Formula & Symmetry & Theory & Average QTAIM atomic volume of Mg [Å3] & Average QTAIM atomic volume of Ni [Å3] & Average QTAIM atomic volume of Cu [Å3] \\
\hline
orthorhombic CuNiMg$_{14}$ & Amm2, orthorhombic & r2SCAN meta-GGA & 13.7 & 46.4 & 42.2 \\